Computed values

1. orthorhombic ordered Mg0.4Cd0.6Se (No. 36): HSE06 calculated direct gap Eg^dir 2.32 eV
2. monoclinic Sc2SnTe4 (No. 12): HSE06 calculated direct gap Eg^dir 1.38 eV
3. trigonal BiCo2O6 (No. 162): HSE06 calculated direct gap Eg^dir 0.80 eV, crystal density 7.77 g/cm^3, formation energy with respect to competing phases 213 meV per atom
4. double perovskite Sr2EuSbO6: HSE06 calculated direct gap Eg^dir 3.68 eV, calculated SOC-corrected band gap 3.62 eV
5. Sr4Al6O12Se (I-43m): HSE06 calculated direct gap Eg^dir 4.12 eV, calculated SOC-corrected band gap 4.03 eV
6. monoclinic AgIn2AsTe2 (No. 9): HSE06 calculated direct gap Eg^dir 0.64 eV
7. cubic Ca4Os6O19 (No. 197): r2SCAN calculated direct gap Eg^dir 0.15 eV
8. monoclinic Sc2InS4 (No. 12): r2SCAN calculated direct gap Eg^dir 1.00 eV